Simulation summary

Pt2NiGe in Fmmm by r²SCAN => B_0 214 GPa
Sc3S2 in R-3m by r²SCAN => elastic shear modulus 46 GPa, E 118 GPa
pyroxene-type BiGaO₃ by r²SCAN => mean atomic volume 14.0 Å³ per atom
CsPrS₂ in P6₃/mmc, hexagonal, (0001) surface by r2SCAN+rVV10 (remark: 4f levels left out) => valence band maximum below the vacuum level 2.26 eV
RhPd3Sb8 in P2/m by r²SCAN => electron-phonon resistivity at 300 K 22.2 μΩ-cm
Ca₂ScO₃ in Immm, orthorhombic, (001) surface by r2SCAN+rVV10 => electron work function 3.46 eV
V₂SnC MAX phase by r²SCAN => mean atomic volume 13.5 Å³ per atom
Ho₂CCl₂ in P-3m1, trigonal by the Bethe-Salpeter equation for an X-ray absorption spectrum (on r2SCAN's bands) => BSE-calculated cross-section σ at the first peak of the chlorine K-edge NEXAFS spectrum 0.17 Mb
Zn₃BeO₄ in I-42m, tetragonal by HSE => total magnetic moment per atom 0.00 μB/atom
MgHg₂CdS₄ in I-42m, tetragonal by Slack's formula on r2SCAN's elastic constants => lattice thermal conductivity at 300 K from the Slack model 0.8 W/(m K)
Cs₄PaO₅ in I4, tetragonal, (101) surface by r²SCAN => specific surface energy 0.27 J/m2
CdIn₄P₄Se in R3m, rhombohedral by r2SCAN+rVV10 => elastic shear modulus 29 GPa, E 76 GPa
IrSbTe in P2₁3, cubic, temperature: 600, bands: hse06, carriers: holes, doping: 19 by phonons at Γ and the response to a field (r2SCAN) => total (electronic + ionic) dielectric constant passed to AMSET 23.3, effective polar phonon energy 24 meV
CdBe₄Te₅ in I-4m2, tetragonal by HSEsol => calculated E_g^dir 2.34 eV, calculated E_g^SOC 2.06 eV, theoretical density 5.42 g/cm^3, E_compound − E_competing phases 37 meV/atom
KPt₂S₃ in R-3m, rhombohedral by HSE => HSE06 BTE lattice thermal conductivity κ_L in the best-conducting direction at 300 K 4.24 W/(m K)
Fe8Co3 in C2/m, gap: HSE06, wavelength: 193, period: 100, width: 30, height: 150 by r2SCAN, with independent particles => n_film(193 nm) 0.86, film extinction coefficient at 193 nm 1.59